SevenNet-l3i5 (machine-learned potential) run on monoclinic Ge3SnO8 (space group C2/m) finished: mean atomic volume = 10.4 Å³ per atom
RPBE run on TiVCu2 (space group Pmm2) finished: mean atomic volume = 14.0 Å³ per atom
PET-MAD-S 1.6 (machine-learned potential) run on monoclinic RuRh (space group C2/m), +0.8% biaxial strain in the (100) plane finished: mean atomic volume = 13.7 Å³ per atom
PBEsol run on orthorhombic Pb2ZrTiO6 (space group Pmm2) finished: mean atomic volume = 13.6 Å³ per atom
vdW-DF2 run on NbSnO4 (space group Cmmm), at 6 GPa finished: mean atomic volume = 13.2 Å³ per atom
SevenNet-0 (machine-learned potential) run on tetragonal CoNiSi4 (space group P4/mmm), -3% biaxial strain in the (001) plane finished: mean atomic volume = 13.0 Å³ per atom
PET-OMAD-S (machine-learned potential) run on CuAu-ordered GaInSb2 (space group P-4m2) finished: mean atomic volume = 31.5 Å³ per atom
r2SCAN run on monoclinic NbMo7 (space group C2/m) finished: mean atomic volume = 16.0 Å³ per atom
PBEsol run on Ge2ZrTiO6 (space group I4mm) finished: mean atomic volume = 13.1 Å³ per atom
PET-OMAD-S (machine-learned potential) run on Li2ClF (space group P4/mmm), -1.5% uniaxial strain along [100] finished: mean atomic volume = 12.6 Å³ per atom
PET-OMat-S (machine-learned potential) run on ScInZr2N4 (space group Cmmm) finished: mean atomic volume = 12.2 Å³ per atom
LDA run on CdI2-type HfSe2, +1.5% biaxial strain in the (0001) plane finished: mean atomic volume = 23.7 Å³ per atom